DFT results

HSE06+D3 run on Mo2HgTe4 in R-3m finished: formation energy = -0.27 eV per atom
r2SCAN run on Ba3Sc2W2O12 in Pn-3m finished: formation energy = -3.13 eV per atom
HSE06 run on Ta2O5 in I-4 finished: formation energy = -2.94 eV per atom; vs experimental value: Ta2O5 (phase not stated): formation enthalpy -2090 kJ/mol (298 K)
r²SCAN+rVV10 run on InS in I4/mmm finished: formation energy = -0.69 eV per atom; vs experimental value: InS (Pnnm): formation enthalpy -33 kcal/mol, or -0.716 eV/atom (298 K)